r²SCAN gives an excess oxygen atom in a-TiB2 (in one cell, at the highest saddle of the easiest endless path, with nearby atoms B 1.75, Ti 2.00, Ti 2.02, Ti 2.02 Å away) (remark: a learned potential made the glass) an imaginary mode frequency of O, lowest of three, host atoms frozen of 199 cm-1, a partial-Hessian vibrational frequency (only the O atom displaced, middle of three modes) of 394 cm-1 and an oxygen vibrational wavenumber in the fixed host (highest of three modes) of 555 cm-1.